Calculated properties

Crystal & Space group & Method & Wavelength (dip in reflectance) [nm] & Reflectance (dip in reflectance) [%] \\
\hline
Zr3PdZn2 & P4mm, No. 99 & DFT (r2SCAN) & 660 & 52 \\
SrCa & Pmma, No. 51 & DFT (r2SCAN) & 570 & 57 \\
La3Pd4Au2 & C2/m & DFT (r2SCAN) & 670 & 44 \\
YCuSn & P63/mmc, No. 194 & DFT (r2SCAN) & 450 & 34 \\
SrScIn4O8 & R3m, No. 160 & DFT (r2SCAN) & 630 & 4 \\
Y2PtS & R-3m, No. 166 & DFT (r2SCAN) & 400 & 24 \\
PdAg2Zn3 & Cmmm, No. 65 & DFT (r2SCAN) & 440 & 28 \\
LuPtIn & P-62m, No. 189 & DFT (r2SCAN) & 670 & 44 \\
Ca2Cu3Al & P63/mmc & DFT (r2SCAN) & 660 & 65 \\
CaZnIn3 & I4mm, No. 107 & DFT (r2SCAN) & 570 & 61 \\
Ba2PtBi3 & Fmmm & r2SCAN+rVV10 & 720 & 39 \\
Sc6RhSb2 & P-62m & DFT (r2SCAN) & 520 & 35 \\
YIr4Zn8 & I4/mmm & DFT (r2SCAN) & 520 & 37 \\
BaYMg4 & F-43m, No. 216 & DFT (r2SCAN) & 560 & 39 \\
Ca2GaSi & P21/m, No. 11 & DFT (r2SCAN) & 490 & 38 \\
TmTl & Pm-3m & DFT (r2SCAN) & 700 & 60 \\
Ba2Au6ZnGa & R-3m, No. 166 & DFT (r2SCAN) & 570 & 52 \\
Cu3Al & P4/mmm & DFT (r2SCAN) & 460 & 42 \\
Sc2Ag3In3 & Pmmm, No. 47 & DFT (r2SCAN) & 410 & 41 \\
TaGa3 & Imm2 & DFT (r2SCAN) & 610 & 53 \\
NdS2 & P4/nmm, No. 129 & DFT (r2SCAN) & 480 & 12 \\
Sc2MgSiC & P4/mmm & DFT (r2SCAN) & 700 & 44 \\
RhCuAuZn & Pmmm, No. 47 & DFT (r2SCAN) & 440 & 49 \\
Cu2GeTe3 & Imm2, No. 44 & r2SCAN+rVV10 & 650 & 30 \\